According to DFT-r2SCAN, Ti impurity at the (11-21) symmetric tilt boundary with [1-100] tilt axis in hexagonal close-packed Ru (substitutional at a Ru site 0.7 Å from the GB plane, one solute per 0.84 nm²) (remark: this method missed its lab check) has a segregation energy from a substitutional site in bulk Ru (negative if bound) of -0.41 eV.